At the r²SCAN level, InCuSr2 (space group Amm2) shows a volume-normalized absorption cross section of a small nanosphere in water (400–700 nm) of 38 μm²/μm³ and a volume-normalized absorption cross section of a small nanosphere in water (700–1350 nm) of 8.1 μm²/μm³.

At the r²SCAN level, ZrNbMo2 (space group P4/mmm) shows a volume-normalized absorption cross section of a small nanosphere in water (400–700 nm) of 13 μm²/μm³ and a volume-normalized absorption cross section of a small nanosphere in water (700–1350 nm) of 3.5 μm²/μm³.

According to r²SCAN+rVV10, PdLi2Br5 (space group Cmcm) has a volume-normalized absorption cross section of a small nanosphere in water (400–700 nm) of 25 μm²/μm³ and a volume-normalized absorption cross section of a small nanosphere in water (700–1350 nm) of 15 μm²/μm³.

At the r²SCAN level, Ru5La2B4 (space group Fmmm) shows a volume-normalized absorption cross section of a small nanosphere in water (400–700 nm) of 14 μm²/μm³ and a volume-normalized absorption cross section of a small nanosphere in water (700–1350 nm) of 7.0 μm²/μm³.

At the r²SCAN level, Ga7Ag5Ba (space group Imm2) shows a volume-normalized absorption cross section of a small nanosphere in water (400–700 nm) of 12 μm²/μm³ and a volume-normalized absorption cross section of a small nanosphere in water (700–1350 nm) of 2.8 μm²/μm³.

According to r²SCAN, ordered SrPd2In1.5Ga0.5 (space group P-4m2) has a volume-normalized absorption cross section of a small nanosphere in water (400–700 nm) of 36 μm²/μm³ and a volume-normalized absorption cross section of a small nanosphere in water (700–1350 nm) of 3.9 μm²/μm³.

According to r²SCAN, LiMg2Ir (space group Fm-3m) has a volume-normalized absorption cross section of a small nanosphere in water (400–700 nm) of 20 μm²/μm³ and a volume-normalized absorption cross section of a small nanosphere in water (700–1350 nm) of 4.3 μm²/μm³.

According to r²SCAN, RhLaGe2 (space group Immm) has a volume-normalized absorption cross section of a small nanosphere in water (400–700 nm) of 14 μm²/μm³ and a volume-normalized absorption cross section of a small nanosphere in water (700–1350 nm) of 6.4 μm²/μm³.